HSE06+D3 predicts that MgGa2SiN4 (Pmn21) has a theoretical lowest direct bandgap of 4.74 eV, a bandgap calculated with spin–orbit coupling (SOC) of 4.67 eV, a calculated density of 4.81 g/cm3 and a formation energy with respect to competing phases of 5 meV/atom.

HSE06 predicts that ZnAlAsSe (Pmn2$_{1}$) has a theoretical lowest direct bandgap of 2.55 eV and a bandgap calculated with spin–orbit coupling (SOC) of 2.47 eV.

HSE06 predicts that silver carbonate (P2$_{1}$/m) has a theoretical lowest direct bandgap of 2.65 eV.

HSE06+D3 gives Sr$_{2}$Sn (Pnma) a theoretical lowest direct bandgap of 0.27 eV, a bandgap calculated with spin–orbit coupling (SOC) of 0.25 eV, a calculated density of 4.59 g/cm3 and a formation energy with respect to competing phases of -71 meV/atom. Experimentally, it has a density of 4.29 g/cm³ (NiSiTi type, X-ray diffraction).

HSE06 gives Ca$_{2}$BiGaO$_{6}$ (P2$_{1}$/c) a theoretical lowest direct bandgap of 2.81 eV.

HSE06 gives SrFe$_{2}$(P$_{2}$O$_{7}$)$_{2}$ (P$\bar{1}$) a theoretical lowest direct bandgap of 4.05 eV, a calculated density of 3.48 g/cm3 and a formation energy with respect to competing phases of -6 meV/atom.

HSE06 predicts that NaPaO$_{3}$ (Pm$\bar{3}$m) has a theoretical lowest direct bandgap of 4.67 eV.

HSE06 predicts that SnGe$_{4}$O$_{9}$ (P321) has a theoretical lowest direct bandgap of 4.55 eV, a bandgap calculated with spin–orbit coupling (SOC) of 4.38 eV, a calculated density of 5.14 g/cm3 and a formation energy with respect to competing phases of 83 meV/atom.